r2SCAN gives Hf6GaBi2 (space group P-62m) a near-Fermi-level density of states (DOS, window half-width ≈ 0.4 eV) of 0.353 states/eV per atom, a Voigt–Reuss–Hill shear modulus of 57.05 GPa, a polycrystalline Young's modulus (Hill) of 146.9 GPa, a C11 of 200.4 GPa, a C12 of 88.27 GPa and a C13 of 79.00 GPa. PBEsol predicts that Ba2MgB2S6 (space group C2/m, no. 12) has a Voigt–Reuss–Hill shear modulus of 16.83 GPa, a polycrystalline Young's modulus (Hill) of 44.92 GPa, a VRH Poisson's ratio of 0.335, an isotropic aggregate V_P of 4.370 km s⁻¹ and a shear sound speed (polycrystalline) of 2.177 km s⁻¹. PBEsol gives BaMgAgGa (space group R3m, no. 160) a bulk modulus of 36 GPa. SG4 gives a 2D sheet of AlSCl (space group P3m1, no. 156) (thickness of 3 layers) (remark: doubtful) an IP of 7.65 eV. TPSS predicts that Sc substituting for Zr in ZrPdSi (space group Pnma) (1 in 8) (remark: doubtful: it includes the strain energy of another functional's geometry) has a substitutional energy of 0.23 eV. HSE06 gives a Tl4InBr5(110) slab (space group I4/m, no. 87) (film 7.3 angstroms in thickness) a surface energy of 0.09 J/m^2. HSE03 gives Co-site Fe in Rb2RhCo2S4 (space group Fmmm, no. 69) (substituted fraction x = 1/8) a calculated maximum bandgap in the neighbourhood of the Fermi energy of 1.286 eV, a calculated E_gap (HOMO-LUMO) of 1.286 eV, a M_tot per cell of 13 μ_B and a largest single-site spin moment (m_max) of 2.349 μ_B. r2SCAN predicts that YRu2CP (space group Cmcm, no. 63) has an a of 3.773 Å, a lattice constant b of 10.97 Å, a c lattice constant of 7.032 Å, a volumetric mass density of 7.620 g/cm³, a mean nearest-neighbour (NN) spacing of 2.120 Å and a mean C–neighbor distance (2 nearest neighbors) of 1.854 Å.